Simulation summary

Q: What does r2SCAN with a full core hole give for an O atom (neighbours Zn at 1.96 Å (which has 4 O), In at 2.05 Å (4 O), In at 2.14 Å (5 O); 2.45 Å from the defect) at an O vacancy (charge +2; the missing O was bonded to 2 In and 1 Ga; nearest metals In at 2.2 Å, Ga at 2.5 Å, In at 2.5 Å, Zn at 3.4 Å and In at 3.9 Å) in In-Ga-Zn oxide (amorphous, 1:1:2 metal atomic ratio) (broadened by 1 eV, energy scale aligned to the experimental peak of ZnO) (remark: not checked against measurements; a learned potential made the glass; includes a lasting rearrangement of the glass)?
A: The cross section at the 1st of 2 maxima in the O K-edge NEXAFS spectrum is 0.76 Mb and the σ<sub>abs</sub> at O K-edge peak 2 of 2 is 0.90 Mb.

Task: estimate the r2SCAN with a full core hole result for an O atom (neighbours Zn at 1.96 Å (which has 4 O), In at 2.18 Å (6 O), In at 2.26 Å (6 O), In at 2.38 Å (6 O); 3.27 Å from the defect) at an O vacancy (charge 0; the missing O was bonded to 1 In and 3 Zn; nearest metals Zn at 1.8 Å, Zn at 1.8 Å, Zn at 1.8 Å, In at 2.2 Å and Zn at 3.1 Å) in amorphous In-Zn oxide (In:Zn = 1:3) (1 eV broadening, energy scale calibrated to ZnO's measured peak) (remark: not checked against measurements; a learned potential made the glass; includes a lasting rearrangement of the glass).
Answer: cross section at the 1st of 2 maxima in the O K-edge NEXAFS spectrum 0.83 Mb and σ<sub>abs</sub> at O K-edge peak 2 of 2 0.93 Mb